* HfO2 (P2_1/c, #14), baddeleyite lattice, a < b < c, β = 100°, 1D strain perpendicular to the (010) planes, laterally clamped: DFT-r2SCAN bond distance r_Hf–O (bond with the largest elongation, ε_tensile = 9%) 2.603 Å, bond distance r_Hf–O (bond with the largest elongation, ε_tensile = 9.8%) 2.684 Å, bond distance r_Hf–O (bond with the largest elongation, ε_tensile = 10.5%) 2.764 Å, bond distance r_Hf–O (bond with the largest elongation, ε_tensile = 12%) 2.928 Å